| Crystal | Space group | Theory | Remark | Incompressibility [GPa] |
|---|---|---|---|---|
| HgInPSe | R3m | GGA-PBEsol | - | 58 |
| HfZr3CN3 | Pm-3m | PET-OMAD-S (machine-learned potential) | - | 236 |
| Cr2FeCo3Ga2C2 | Fmmm | SevenNet-0 (machine-learned potential) | - | 192 |
| ordered MgCl1.5Br0.5 | Pmm2 | rVV10 | - | 19 |
| Be2Sn2P3Sb | C2 | GGA-PBEsol | - | 70 |
| Cd2Zn2SeS3 | C2 | GGA-PBEsol | - | 66 |
| SnZnSeTe | Pmn21 | r2SCAN+rVV10 | - | 18 |
| Fe5Ga | C2/m | GGA-PBEsol | - | 194 |
| Hf4S3Se3Te2 | P3m1 | rVV10 | - | 34 |
| Ti3Mo5 | C2 | PET-OMAD-S (machine-learned potential) | - | 190 |
| CaGeF6 | Fm-3m | vdW-DF2 | - | 60 |
| FrCs2K3Br6 | C2/m | GGA-PBEsol | - | 14 |
| MgLuYAl | F-43m | r²SCAN | - | 60 |
| ZrNbAl4 | P6/mmm | SevenNet-0 (machine-learned potential) | doubtful: the cell is unstable against strain in DFT | 114 |
| KAgB2O4 | Cm | GGA-PBEsol | - | 40 |
| LaSi2Al2 | I4/mmm | PET-MAD-S 1.6 (machine-learned potential) | - | 86 |
| NaGaSnS4 | I-4 | GGA-PBEsol | - | 21 |
| ScSiSe3 | R-3 | HSE06+D3(BJ) | - | 39 |
| CsLaTe2O8 | P-3m1 | GGA-PBEsol | - | 16 |
| InPd | Pm-3m | r²SCAN | - | 134 |
| Cd2HgZnSe4 | P-4m2 | PET-MAD-S 1.6 (machine-learned potential) | - | 50 |
| AuZn3 | Pm-3m | HSE | - | 101 |
| HfZr5Rh4Cu2 | I4mm | GGA-PBEsol | - | 164 |
| AgGa3As2Te2 | P-4m2 | BLYP | - | 39 |
| NaIrTe2 | R3m | PET-MAD-S 1.6 (machine-learned potential) | - | 49 |
| TaMoW6 | P4/mmm | MACE-MPA-0 (machine-learned potential) | - | 350 |
| ordered Cd0.5Hg0.5Se | I-42d | r²SCAN | - | 51 |
| CdZn3TeSSe2 | Amm2 | MACE-MPA-0 (machine-learned potential) | - | 45 |
| CuAu4Sn | C2/m | PET-OMAD-S (machine-learned potential) | - | 125 |
| CdZn3Se3Te | Cm | PET-OMAD-S (machine-learned potential) | - | 54 |
| MgTi2Sn | P4/mmm | PET-MAD-S 1.6 (machine-learned potential) | - | 90 |
| AlSc4Zr | P4/mmm | GGA-PBEsol | - | 69 |